DFT results

According to r2SCAN+rVV10, Ti-doped polar orthorhombic ZrO2 (Pca2₁) with Ti on 12.5% of cation sites (relaxed lattice parameters and positions (zero stress), one Zr28Ti4O64 SQS, no configurational averaging) has a mean Born effective charge on Ti atoms of 5.35 e, a mean Born effective charge on Zr atoms of 5.42 e and a mean Born effective charge on O atoms of -2.70 e.
According to r2SCAN+rVV10, tetragonal (P42/nmc) HfO2 with Ti on 12.5% of the cation sites (clamped to the polar phase's (111) plane at -2% biaxial strain, in its own lowest orientation, one quasi-random Hf28Ti4O64 cell) (remark: the tetragonal cell is distorted, and is tetragonal only on average; the atoms moved further after the cell was relaxed, which leaves some stress) has a mean Born effective charge on Ti atoms of 5.26 e, a mean Born effective charge on Hf atoms of 5.25 e and a mean Born effective charge on O atoms of -2.62 e.
According to r2SCAN+rVV10, Ti-doped polar orthorhombic HfO2 (Pca2₁) with Ti on 25% of cation sites (relaxed lattice parameters and positions (zero stress), one Hf24Ti8O64 SQS, no configurational averaging) has a mean Born effective charge on Ti atoms of 5.27 e, a mean Born effective charge on Hf atoms of 5.31 e and a mean Born effective charge on O atoms of -2.65 e.
According to r2SCAN+rVV10, Ti-doped polar orthorhombic ZrO2 (Pca2₁) with Ti on 3.12% of cation sites (relaxed lattice parameters and positions (zero stress), one Zr31TiO64 SQS, no configurational averaging) has a mean Born effective charge on Ti atoms of 5.28 e, a mean Born effective charge on Zr atoms of 5.39 e and a mean Born effective charge on O atoms of -2.69 e.
According to r2SCAN+rVV10, P42/nmc tetragonal HfO2 containing 9.38% titanium on the metal sites (relaxed lattice parameters and positions (zero stress), one Hf29Ti3O64 SQS, no configurational averaging) (remark: the tetragonal cell is distorted, and is tetragonal only on average; the cell is held, and may deform if free) has a mean Born effective charge on Ti atoms of 5.03 e, a mean Born effective charge on Hf atoms of 5.29 e and a mean Born effective charge on O atoms of -2.63 e.
At the r2SCAN+rVV10 level, Ti-doped polar orthorhombic Hf0.5Zr0.5O2 (Pca2₁) with Ti on 6.25% of cation sites ((111) film, biaxial strain ε = -3%, one quasi-random cation arrangement in a Hf15Zr15Ti2O64 cell) shows a mean Born effective charge on Ti atoms of 5.18 e, a mean Born effective charge on Hf atoms of 5.27 e, a mean Born effective charge on Zr atoms of 5.35 e and a mean Born effective charge on O atoms of -2.65 e.
According to r2SCAN+rVV10, Ti-doped monoclinic ZrO2 (P21/c) with 18.8% of cation sites substituted (relaxed lattice parameters and positions (zero stress), one Zr26Ti6O64 SQS, no configurational averaging) has a mean Born effective charge on Ti atoms of 5.13 e, a mean Born effective charge on Zr atoms of 5.37 e and a mean Born effective charge on O atoms of -2.66 e.
According to r2SCAN+rVV10, P42/nmc tetragonal ZrO2 containing 6.25% titanium on the metal sites (in-plane lattice fixed to the polar phase's (111) plane at 0% biaxial strain, most stable orientation of this phase, one Zr30Ti2O64 special quasirandom structure) has a mean Born effective charge on Ti atoms of 5.20 e, a mean Born effective charge on Zr atoms of 5.44 e and a mean Born effective charge on O atoms of -2.71 e.
According to r2SCAN+rVV10, P42/nmc tetragonal HfO2 containing 6.25% titanium on the metal sites (in-plane lattice fixed to the polar phase's (001) plane at -3% biaxial strain, most stable orientation of this phase, one Hf30Ti2O64 special quasirandom structure) (remark: the tetragonal cell is distorted, and is tetragonal only on average) has a mean Born effective charge on Ti atoms of 5.18 e, a mean Born effective charge on Hf atoms of 5.24 e and a mean Born effective charge on O atoms of -2.62 e.
According to r2SCAN+rVV10, Ti-doped polar orthorhombic ZrO2 (Pca2₁) with Ti on 12.5% of cation sites ((111) film, biaxial strain ε = +2%, one quasi-random cation arrangement in a Zr28Ti4O64 cell) (remark: the polar phase is strongly distorted) has a mean Born effective charge on Ti atoms of 5.43 e, a mean Born effective charge on Zr atoms of 5.43 e and a mean Born effective charge on O atoms of -2.71 e.
At the r2SCAN+rVV10 level, monoclinic (P21/c) Hf0.5Zr0.5O2 with Ti on 12.5% of the cation sites (clamped to the polar phase's (001) plane at 0% biaxial strain, in its own lowest orientation, one quasi-random Hf14Zr14Ti4O64 cell) shows a mean Born effective charge on Ti atoms of 5.14 e, a mean Born effective charge on Hf atoms of 5.24 e, a mean Born effective charge on Zr atoms of 5.30 e and a mean Born effective charge on O atoms of -2.63 e.